Calculated properties

DFT (r2SCAN) gives BaCu2Sb2 [C2/m] an EFG Vzz (Ba) of -0.66 ×10²¹ V/m², an EFG asymmetry parameter η at the Ba site of 0.67, a magnitude of CQ(Ba) of 3.74 MHz, a highest Ba NQR frequency of 2.01 MHz, an EFG Vzz (Cu) of 1.71 ×10²¹ V/m² and an EFG asymmetry parameter η at the Cu site of 0.09.
DFT (r2SCAN) gives Ca2V2O7(O2) [C2/c] an EFG Vzz (Ca) of 3.57 ×10²¹ V/m², an EFG asymmetry parameter η at the Ca site of 0.65, a magnitude of CQ(Ca) of 3.52 MHz, a highest Ca NQR frequency of 0.722 MHz, an EFG Vzz (V) of 2.96 ×10²¹ V/m² and an EFG asymmetry parameter η at the V site of 0.12.
r2SCAN+rVV10 predicts that C16H12CdN10O6 [P-1] has an EFG Vzz (Cd) of 6.15 ×10²¹ V/m² and an EFG asymmetry parameter η at the Cd site of 0.36.
DFT (r2SCAN) predicts that ThAg5 [F-43m] has an EFG Vzz (Th) of 0.00 ×10²¹ V/m².
DFT (r2SCAN) gives Y2Mg2Ag [I4/mmm] an EFG Vzz (Ag) of 1.44 ×10²¹ V/m² and an EFG asymmetry parameter η at the Ag site of 0.00.
DFT (r2SCAN) predicts that Bi2CdO2Se2 [P42/nmc] has an EFG Vzz (Bi) of -10.7 ×10²¹ V/m², an EFG asymmetry parameter η at the Bi site of 0.42, a magnitude of CQ(Bi) of 109 MHz, a highest Bi NQR frequency of 17.9 MHz, an EFG Vzz (Cd) of -5.35 ×10²¹ V/m² and an EFG asymmetry parameter η at the Cd site of 0.00.
DFT (r2SCAN) gives La3PtIn [P21/m] an EFG Vzz (In) of -9.88 ×10²¹ V/m², an EFG asymmetry parameter η at the In site of 0.30, a magnitude of CQ(In) of 184 MHz and a highest In NQR frequency of 30.5 MHz.
r2SCAN+rVV10 gives La3Se2S [I4/mmm] an EFG Vzz (Se) of 0.98 ×10²¹ V/m², an EFG asymmetry parameter η at the Se site of 0.00, an EFG Vzz (S) of -1.15 ×10²¹ V/m², an EFG asymmetry parameter η at the S site of 0.00, a magnitude of CQ(S) of 1.93 MHz and a highest S NQR frequency of 0.965 MHz.
DFT (r2SCAN) predicts that CaAu3Al3 [P21/m] has an EFG Vzz (Ca) of -1.55 ×10²¹ V/m², an EFG asymmetry parameter η at the Ca site of 0.93, a magnitude of CQ(Ca) of 1.53 MHz and a highest Ca NQR frequency of 0.298 MHz.
DFT (r2SCAN) predicts that BaPd2InSn [P4/nmm] has an EFG Vzz (Ba) of 1.57 ×10²¹ V/m², an EFG asymmetry parameter η at the Ba site of 0.00, a magnitude of CQ(Ba) of 8.98 MHz, a highest Ba NQR frequency of 4.49 MHz, an EFG Vzz (In) of 0.54 ×10²¹ V/m² and an EFG asymmetry parameter η at the In site of 0.00.
DFT (r2SCAN) predicts that CuAgAl2 [P4/mmm] has an EFG Vzz (Al) of 0.41 ×10²¹ V/m², an EFG asymmetry parameter η at the Al site of 0.00, a magnitude of CQ(Al) of 1.45 MHz and a highest Al NQR frequency of 0.436 MHz.
DFT (r2SCAN) gives YNiCu2 [Cmcm] an EFG Vzz (Cu) of -0.94 ×10²¹ V/m², an EFG asymmetry parameter η at the Cu site of 0.53, a magnitude of CQ(Cu) of 5.02 MHz and a highest Cu NQR frequency of 2.63 MHz.
r2SCAN+rVV10 gives NaFeCl14 [P1] an EFG Vzz (Na) of -0.62 ×10²¹ V/m², an EFG asymmetry parameter η at the Na site of 0.09, a magnitude of CQ(Na) of 1.57 MHz, a highest Na NQR frequency of 0.786 MHz, an EFG Vzz (Fe) of 3.09 ×10²¹ V/m² and an EFG asymmetry parameter η at the Fe site of 0.62.
DFT (r2SCAN) predicts that Sr2Fe2P2N [C2/m] has an EFG Vzz (Sr) of -1.70 ×10²¹ V/m², an EFG asymmetry parameter η at the Sr site of 0.29, a magnitude of CQ(Sr) of 12.5 MHz, a highest Sr NQR frequency of 2.07 MHz, an EFG Vzz (Fe) of 3.01 ×10²¹ V/m² and an EFG asymmetry parameter η at the Fe site of 0.49.
r2SCAN+rVV10 gives Na3Eu3Bi2Sb [P-62m] an EFG Vzz (Na) of 0.32 ×10²¹ V/m², an EFG asymmetry parameter η at the Na site of 0.90, a magnitude of CQ(Na) of 0.809 MHz, a highest Na NQR frequency of 0.456 MHz, an EFG Vzz (Eu) of 8.50 ×10²¹ V/m² and an EFG asymmetry parameter η at the Eu site of 0.09.
DFT (r2SCAN) predicts that Pd14CuSb [Amm2] has an EFG Vzz (Cu) of 3.88 ×10²¹ V/m², an EFG asymmetry parameter η at the Cu site of 0.04, a magnitude of CQ(Cu) of 20.7 MHz, a highest Cu NQR frequency of 10.3 MHz, an EFG Vzz (Sb) of -4.40 ×10²¹ V/m² and an EFG asymmetry parameter η at the Sb site of 0.83.
r2SCAN+rVV10 predicts that KNaTiS3 [Cmcm] has an EFG Vzz (K) of 1.79 ×10²¹ V/m², an EFG asymmetry parameter η at the K site of 0.88, a magnitude of CQ(K) of 2.61 MHz, a highest K NQR frequency of 1.46 MHz, an EFG Vzz (Na) of 0.34 ×10²¹ V/m² and an EFG asymmetry parameter η at the Na site of 0.87.
r2SCAN+rVV10 gives C2H7GdO8S [P-1] an EFG Vzz (Gd) of 5.52 ×10²¹ V/m², an EFG asymmetry parameter η at the Gd site of 0.48, a magnitude of CQ(Gd) of 170 MHz, a highest Gd NQR frequency of 88.0 MHz, an EFG Vzz (S) of -1.02 ×10²¹ V/m² and an EFG asymmetry parameter η at the S site of 0.91.
r2SCAN+rVV10 gives Cs5HAt4 [I4] an EFG Vzz (H) of -0.009 ×10²¹ V/m², an EFG asymmetry parameter η at the H site of 0.00, a magnitude of CQ(H) of 0.0006 MHz, a highest H NQR frequency of 0.0004 MHz, an EFG Vzz (At) of -5.18 ×10²¹ V/m² and an EFG asymmetry parameter η at the At site of 0.69.
r2SCAN+rVV10 predicts that Ca6PdBi2 [P-62m] has an EFG Vzz (Pd) of 7.70 ×10²¹ V/m², an EFG asymmetry parameter η at the Pd site of 0.00, a magnitude of CQ(Pd) of 123 MHz, a highest Pd NQR frequency of 36.9 MHz, an EFG Vzz (Bi) of -2.33 ×10²¹ V/m² and an EFG asymmetry parameter η at the Bi site of 0.00.
r2SCAN+U predicts that CrIrF6 [R-3] has an EFG Vzz (Cr) of -0.49 ×10²¹ V/m², an EFG asymmetry parameter η at the Cr site of 0.00, a magnitude of CQ(Cr) of 1.76 MHz, a highest Cr NQR frequency of 0.880 MHz, an EFG Vzz (F) of 16.7 ×10²¹ V/m² and an EFG asymmetry parameter η at the F site of 0.40.
r2SCAN+U predicts that Y2FeO5 [Pnma] has an EFG Vzz (Fe) of 5.12 ×10²¹ V/m² and an EFG asymmetry parameter η at the Fe site of 0.91.
DFT (r2SCAN) gives Mg2CdO3 [Cc] an EFG Vzz (Cd) of 2.69 ×10²¹ V/m² and an EFG asymmetry parameter η at the Cd site of 0.36.
DFT (r2SCAN) gives Ni5Si2 [C2/c] an EFG Vzz (Si) of -2.23 ×10²¹ V/m² and an EFG asymmetry parameter η at the Si site of 0.33.
DFT (r2SCAN) predicts that Mg3Ti2Al18 [Fd-3m] has an EFG Vzz (Ti) of -2.22 ×10²¹ V/m², an EFG asymmetry parameter η at the Ti site of 0.00, a magnitude of CQ(Ti) of 13.2 MHz and a highest Ti NQR frequency of 2.83 MHz.
r2SCAN+rVV10 predicts that CuS2O5 [C2/c] has an EFG Vzz (Cu) of -9.36 ×10²¹ V/m², an EFG asymmetry parameter η at the Cu site of 0.01, a magnitude of CQ(Cu) of 49.8 MHz, a highest Cu NQR frequency of 24.9 MHz, an EFG Vzz (S) of -22.0 ×10²¹ V/m² and an EFG asymmetry parameter η at the S site of 0.44.
r2SCAN+U+rVV10 gives Cs2TlMoCl6 [Fm-3m] an EFG Vzz (Cs) of 0.00 ×10²¹ V/m², an EFG Vzz (Tl) of -0.023 ×10²¹ V/m², an EFG asymmetry parameter η at the Tl site of 0.00, an EFG Vzz (Mo) of 0.022 ×10²¹ V/m², an EFG asymmetry parameter η at the Mo site of 0.00 and a magnitude of CQ(Mo) of 0.012 MHz.
DFT (r2SCAN) predicts that Pd7Se2 [P21/c] has an EFG Vzz (Se) of 3.87 ×10²¹ V/m² and an EFG asymmetry parameter η at the Se site of 0.80.
r2SCAN+rVV10 predicts that Tl2TiCl5F [I4mm] has an EFG Vzz (Tl) of 4.11 ×10²¹ V/m², an EFG asymmetry parameter η at the Tl site of 0.01, an EFG Vzz (Ti) of -5.17 ×10²¹ V/m², an EFG asymmetry parameter η at the Ti site of 0.00, a magnitude of CQ(Ti) of 30.9 MHz and a highest Ti NQR frequency of 6.61 MHz.
DFT (r2SCAN) predicts that YRhAg2 [P4/mmm] has an EFG Vzz (Y) of 1.37 ×10²¹ V/m², an EFG asymmetry parameter η at the Y site of 0.00, an EFG Vzz (Rh) of -9.27 ×10²¹ V/m², an EFG asymmetry parameter η at the Rh site of 0.00, an EFG Vzz (Ag) of -5.86 ×10²¹ V/m² and an EFG asymmetry parameter η at the Ag site of 0.64.
DFT (r2SCAN) predicts that Y2AgGa8 [P4/mmm] has an EFG Vzz (Y) of -0.66 ×10²¹ V/m², an EFG asymmetry parameter η at the Y site of 0.00, an EFG Vzz (Ag) of 0.84 ×10²¹ V/m² and an EFG asymmetry parameter η at the Ag site of 0.00.
DFT (r2SCAN) predicts that La2Rh2Cd [P4/mbm] has an EFG Vzz (Cd) of 11.2 ×10²¹ V/m² and an EFG asymmetry parameter η at the Cd site of 0.00.